Q: What does r²SCAN give for calcium terbium copper selenide (CaTbCuSe3) (space group Cmcm, #63)?
A: The valence-band separation Ev1 − Ev2 is 0.00 eV.